Simulation summary

crystal, method, remark, exchange rate per path with a surface atom at 25 °C [s⁻¹], exchange rate per path with a surface atom at 100 °C [s⁻¹], exchange rate per path with a surface atom at 250 °C [s⁻¹], exchange rate per path with a surface atom at 400 °C [s⁻¹]
a single Mo adatom on Cu(100) with Ir in a quarter of its top layer, transition-state theory on r2SCAN+rVV10, "not checked against measurements; a lower route may have been missed; the adatom is metastable, as it's lower once it enters or rearranges the surface; functionals disagree on its spin; the added element's arrangement is assumed; the prefactor is assumed, and may be tenfold off", 390000, 1.3e+07, 6.5e+08, 5.7e+09
a single Mo adatom on one layer of pseudomorphic Pt on W(110), transition-state theory on RPBE with r2SCAN+rVV10's prefactor, "not checked against measurements; functionals disagree on its spin; the added element's arrangement is assumed; the prefactor is assumed, and may be tenfold off", 0.25, 120, 130000, 6.4e+06